DFT results

We ran r2SCAN + T-matrix and Boltzmann transport on Ca on C's site in C (space group Fd-3m) (charge -2, no free-carrier scattering, 1e20 defects/cm³) (remark: this method missed its lab check on dopants that give free carriers) and found that its relative lowering of the 300 K lattice thermal conductivity is 80 % and its excess thermal resistivity at room temperature is 1.7 m K/kW. We ran PBEsol (partly with r2SCAN force constants) + T-matrix and Boltzmann transport on interstitial C in diamond cubic Si (space group Fd-3m) (charge +1, 1 unpaired electron, no free-carrier scattering, 1e20 defects/cm³) (remark: the same calculation in r2SCAN missed its lab check on dopants that give free carriers; leaves out scattering by the defect's spin or reorientation; from a small supercell, whose images affect the defect strongly) and found that its relative lowering of the 300 K lattice thermal conductivity is 55 % and its excess thermal resistivity at room temperature is 9.3 m K/kW. When Zn replacing C in 4H-SiC (space group P6_3mc) (4H polytype, C(h) site, q = -1, 1 unpaired electron, no phonon-carrier scattering, defect concentration 1×10²⁰ cm⁻³, directionally averaged) is calculated with PBEsol (partly with r2SCAN force constants) + T-matrix and Boltzmann transport (remark: the same calculation in r2SCAN missed its lab check on dopants that give free carriers; the defect's scattering is probably a little low; leaves out scattering by the defect's spin or reorientation; rough, as its electronic state depends on the k-points; sensitive to a small gap between the defect's levels), the relative lowering of the 300 K lattice thermal conductivity is 75 % and the excess thermal resistivity at room temperature is 6.9 m K/kW. When In on Be's site in wurtzite BeO (space group P63mc) (charge -1, no free-carrier scattering, 1e20 defects/cm³, averaged over directions) is calculated with PBEsol (partly with r2SCAN force constants) + T-matrix and Boltzmann transport (remark: the same calculation in r2SCAN missed its lab check on dopants that give free carriers; the defect's scattering is probably a little low; from a small supercell, whose images affect the defect strongly), the relative lowering of the 300 K lattice thermal conductivity is 71 % and the excess thermal resistivity at room temperature is 6.5 m K/kW. When Mg on Al's site in wurtzite AlN (space group P63mc) (charge -1, no free-carrier scattering, 1e20 defects/cm³, averaged over directions) is calculated with HSE06 (partly with r2SCAN force constants) + T-matrix and Boltzmann transport (remark: the same calculation in r2SCAN missed its lab check on dopants that give free carriers; the defect's scattering is probably a little low), the relative lowering of the 300 K lattice thermal conductivity is 19 % and the excess thermal resistivity at room temperature is 0.70 m K/kW. We ran HSE06 (partly with r2SCAN force constants) + T-matrix and Boltzmann transport on a vacancy on O's site in monoclinic HfO2 (space group P21/c) (threefold O site, charge +2, no free-carrier scattering, 1e20 defects/cm³, averaged over directions) (remark: the same calculation in r2SCAN missed its lab check on dopants that give free carriers; the defect's scattering is probably a little low; the host's anharmonic force constants fit less well than usual; a lower structure may have been missed; this charge state may not be the stable one) and found that its relative lowering of the 300 K lattice thermal conductivity is 18 % and its excess thermal resistivity at room temperature is 17 m K/kW. We ran r2SCAN + T-matrix and Boltzmann transport on C replacing P in ZB InP (q = -1, defect density 1×10²⁰ cm⁻³, without phonon-carrier scattering) (remark: this method missed its lab check on dopants that give free carriers; the defect's scattering is probably a little low) and found that its relative lowering of the 300 K lattice thermal conductivity is 36 % and its excess thermal resistivity at room temperature is 8.8 m K/kW. We ran r2SCAN + T-matrix and Boltzmann transport on Si replacing Ga in cubic GaP (q = +1, defect density 1×10²⁰ cm⁻³, without phonon-carrier scattering) (remark: this method missed its lab check on dopants that give free carriers; the defect's scattering is probably a little low) and found that its relative lowering of the 300 K lattice thermal conductivity is 30 % and its excess thermal resistivity at room temperature is 4.2 m K/kW. We ran HSE06 (partly with r2SCAN force constants) + T-matrix and Boltzmann transport on Cl replacing As in zinc-blende GaAs (q = +2, defect density 1×10²⁰ cm⁻³, without phonon-carrier scattering) (remark: the same calculation in r2SCAN missed its lab check on dopants that give free carriers; the defect's scattering is probably a little low; rough, as a distortion around the defect is nearly unstable) and found that its relative lowering of the 300 K lattice thermal conductivity is 58 % and its excess thermal resistivity at room temperature is 30 m K/kW. When B replacing Sn in rutile SnO2 (space group P4_2/mnm) (charge state -1, off-site B (interstitial–vacancy-like), free-carrier scattering neglected, defect concentration 1×10²⁰ cm⁻³, directionally averaged) is calculated with r2SCAN + T-matrix and Boltzmann transport (remark: this method missed its lab check on dopants that give free carriers; the defect's scattering is probably a little low), the relative lowering of the 300 K lattice thermal conductivity is 42 % and the excess thermal resistivity at room temperature is 15 m K/kW. When C replacing O in alpha-Al2O3 (charge state +4, off-site C (interstitial–vacancy-like), free-carrier scattering neglected, defect concentration 1×10²⁰ cm⁻³, directionally averaged) is calculated with PBEsol (partly with r2SCAN force constants) + T-matrix and Boltzmann transport (remark: the same calculation in r2SCAN missed its lab check on dopants that give free carriers; the defect's scattering is probably a little low), the relative lowering of the 300 K lattice thermal conductivity is 35 % and the excess thermal resistivity at room temperature is 15 m K/kW. We ran PBEsol (partly with r2SCAN force constants) + T-matrix and Boltzmann transport on K replacing In in cubic In2O3 (indium site of S6 point symmetry, charge q = -2, scattering from mobile carriers omitted, [defect] = 1 × 10²⁶ m⁻³) (remark: the same calculation in r2SCAN missed its lab check on dopants that give free carriers; the defect's scattering is probably a little low; rough, as an atom is too loosely held to be harmonic) and found that its relative lowering of the 300 K lattice thermal conductivity is 12 % and its excess thermal resistivity at room temperature is 11 m K/kW.